the gas-phase dissociation TiF(NMe2) → TiF + NMe2 | CCSD(T)//ωB97X-D3(BJ) (remark: not checked against measurements) | bond dissociation energy D_0: 3.79 eV
Si(100)-(2×1), with one H on each dimer atom versus amorphous SiO2 with 4.1 OH per nm², initial uptake of dicarbonyl(methylcyclopentadienyl)(nitrosyl)molybdenum with no inhibitor, precursor at 10 Pa | transition-state theory on rev-vdW-DF2//r²SCAN+rVV10 (no better than guessing on published processes) (remark: this method missed its lab check on sticking probabilities; first steps on ideal surfaces, not a film's selectivity; one patch of a glass that a learned potential made; the slab has a lower form; this approach missed its lab check on selectivity) | log₁₀[r_uptake(H-terminated Si)/r_uptake(SiO2)] at 150 °C: -2.1 | log₁₀[r_uptake(H-terminated Si)/r_uptake(SiO2)] at 250 °C: -1.7 | log₁₀[r_uptake(H-terminated Si)/r_uptake(SiO2)] at 350 °C: -1.4
clean Ru(0001), reaction [C4H7O]* + Ru(dmbd)(CO)3 → [C4H7O]Ru(dmbd)(CO)2* + CO (Ru(dmbd)(CO)3 = tricarbonyl(2,3-dimethylbutadiene)ruthenium) at a full inhibitor layer of butanal (bound by butanal → C4H7O* + ½ H2; 3.8 per nm²), in-plane cell area 1.57 nm², pressure of the gas 10 Pa | transition-state theory on optB88-vdW//r²SCAN+rVV10 (remark: not checked against measurements; from a constrained structure, not a true saddle; the constraint may raise the top; the products lie above the transition state; with estimated vibrations) | log10 of the rate constant from the adsorbed state in s⁻¹ at 250 °C: -10.3
amorphous SiO2 film surface with an areal OH density of 4.1/nm², reaction W(CO)6 → W(CO)5* + CO at a full inhibitor layer of (dimethylamino)trimethylsilane (bound by SiMe3(NMe2) + H* → SiC3H9* + C2H7N; 2.8 per nm²), 1.45 nm² supercell | rev-vdW-DF2//r²SCAN+rVV10 (remark: not checked against measurements; one patch of a glass that a learned potential made; the slab has a lower form) | ΔEr for forming the adsorbed products from the non-interacting reactants: 1.50 eV | energy of the separated products relative to the separated reactants: 1.58 eV